Task: estimate the DFT-HSE06 result for a substitutional Sn impurity at the Ga site paired with a substitutional Mg impurity at the Ga site in beta-gallium oxide [C2/m] (charge +1, spin 1/2, on the Ga site with 6 O at a mean 2.00 Å and the Ga site with 6 O at a mean 2.00 Å, about C1 symmetry, nucleus: Mg with 6 O at 1.98 to 2.12 Å, part of the defect, 2.12 Å from the atom with the most spin) (remark: the isotropic part lacks core polarization).
Answer: ²⁵Mg principal hyperfine coupling constant of smallest magnitude 1.49 MHz, ²⁵Mg principal hyperfine coupling constant of intermediate magnitude 2.37 MHz and largest-magnitude principal value of the ²⁵Mg hyperfine tensor 2.37 MHz

Task: estimate the result of a mean-field microkinetic model on rev-vdW-DF2 (worse than guessing on published processes) for thermal ALD of TiSi2 on Si/Ti-terminated C54-TiSi2(131) (axes a < b < c) from TiI4, then SiH4 (doses: 10 Pa for 2 s then 100 Pa for 10 s, with 5 s purges) (remark: this model missed its lab check; some by-products' volatility is assumed; saturation is unsure, as dense layers rebuild the surface; by-products leave only because the model's crowding weakens their binding; self-limited growth).
Answer: net GPC (Si, 400 °C) 4.8 atoms/nm² and net GPC (Ti, 400 °C) 2.4 atoms/nm²